Calculated properties

## RbNpO3 (Pm-3m)
r2SCAN results
enthalpy of formation: -2.95 eV/atom